Computed values

DFT-PBE predicts that GaB3P4 in P-43m, cubic (remark: doubtful: it includes the strain energy of another functional's geometry) has an energy of mixing from BP and GaP in the F-43m structure of 223.1 meV/atom.